With DFT (PBEsol), we obtain for SnSi2CGe2 [Imm2] a largest Sn–ligand distance in the first coordination shell of 2.262 Å.